| crystal | space group | method | remark | result |
|---|---|---|---|---|
| cubic Ti3Ta5 | Im-3m | DFT-PBEsol | - | Poisson's ratio (Hill average) 0.385; longitudinal speed of sound in a polycrystal 4.214 km/s; transverse speed of sound in a polycrystal 1.821 km/s; elastic Debye temperature 237.7 K |
| cubic In4Fe | Im-3m | hybrid DFT (HSE06) | doubtful | Poisson's ratio (Hill average) 0.271; longitudinal speed of sound in a polycrystal 3.527 km/s; transverse speed of sound in a polycrystal 1.978 km/s; elastic Debye temperature 225.3 K |
| Mg6GeO8 | Fm-3m | DFT-PBEsol | - | Poisson's ratio (Hill average) 0.205; longitudinal speed of sound in a polycrystal 8.597 km/s; transverse speed of sound in a polycrystal 5.234 km/s; elastic Debye temperature 802.3 K |
| C18H19Cl2FeN6O3S2 | Cc | rVV10 | - | Poisson's ratio (Hill average) 0.338 |